{"formula": "tetragonal Cu4Ni", "sg": "I4/mmm", "xc": "DFT-LDA", "energy of formation [eV/atom]": 0.0}
{"formula": "tetragonal Ru2Ir9Co", "sg": "P4/mmm", "xc": "PET-OMat-S (machine-learned potential)", "energy of formation [eV/atom]": 0.0}